Simulation summary

LDA gives In4SbSe3(100) surface (#139) (8.8 Å film) (remark: doubtful: it includes the strain energy of another functional's geometry) a surface energy of 0.5 J m-2.
PBEsol predicts that a neutral barium-on-lanthanum antisite in Ag4Ba3La (#123) (32-atom cell) has a N(E) within ~0.4 eV of EF of 0.826 states/eV per atom.
r2SCAN gives Ti substituting for Cu in 3R β-CuCNS (R3m) (1 in 16) a substitution energy E_sub of 0.4 eV.
PBEsol predicts that HgMgSe2Te2Zn2 (#6) has a directionally averaged hole effective mass (harmonic mean) of 0.160 m_0, a modulus of rigidity (Hill average) of 18.25 GPa, an E_Hill of 48.64 GPa, a highest Γ-point phonon frequency of the simulation cell of 283.3 cm-1, an energy relative to the composition-weighted average of Zn3HgSe2Te2 and Mg3HgSe2Te2 in their Amm2 forms of 9.257 meV per atom and a Poisson's ratio (Voigt–Reuss–Hill average) of 0.333.
r2SCAN+D3(BJ) gives MoS6W2 (#8) a cell volume per atom of 18 Å³ per atom.
PBEsol gives neutral interstitial boron in In8NiSc2 (#123) (33-atom cell, from the pure elements) a formation energy of 2.0 eV.
rev-vdW-DF2 gives S substituting for Br in Sr2TeBr2 (P-3m1) (1 in 12) (remark: doubtful: the moment doesn't fit the electron count, so bands are partly filled on this k-mesh) a net spin magnetisation per cell of 0.503 μB and a maximum local spin moment of 0.057 μB.
PBEsol predicts that neutral interstitial boron in HfN2Sc (#194) (32-atom cell, from the pure elements) has a formation energy of 4.0 eV.
PBEsol gives MnMoV2 (#225) a N(E) within ~0.2 eV of EF of 0.598 states/eV per atom, an average Fermi velocity of 4.991 10⁵ m/s, a modulus of rigidity (Hill average) of 109.4 GPa, an E_Hill of 286.2 GPa, an elastic tensor component C11 of 461.6 GPa and an elastic tensor component C12 of 142.5 GPa.
r2SCAN gives Cu2RhTi3 (#123) an a-axis length of 3.088 angstrom, a c of 9.124 angstrom, a mass density of 7.133 g/cm³, an average nearest-neighbor distance ⟨dNN⟩ of 2.639 angstrom and an average nearest-neighbor distance around Ti (CN = 14) of 2.837 angstrom.
r2SCAN predicts that a neutral vacancy on the platinum sublattice in GaPtV6 (#200) (32-atom cell) has an average nearest-neighbor outward relaxation at the defect site of -0.057 angstrom and a maximum displacement of a host atom from its unrelaxed position of 0.066 angstrom.
r2SCAN gives AgAu2SrZn2(11-20) surface (#164) (6.7 Å film) a surface energy of 0.9 J m-2.